Within DFT-LDA, a neutral Ga-on-Pd antisite in PdGa4Al (I4/mcm) (24-atom cell, from the pure elements) (remark: doubtful: it includes the strain energy of another functional's geometry) is found to have a formation energy of 2.46 eV. Within AM05, a (11-20) slab of MgLaAu2Zn2 (P-3m1) (thickness t = 4.5 Å) (remark: doubtful: it includes the strain energy of another functional's geometry) is found to have a surface energy of 1.26 J/m2. Sc2N (I41/amd) was studied in SCAN+rVV10, where its theoretical band gap equals 0.00 eV. Within optB86b-vdW, PtZn3 (Pm-3m) is found to have a density of states within about 0.4 eV of the Fermi level of 0.295 states/eV per atom.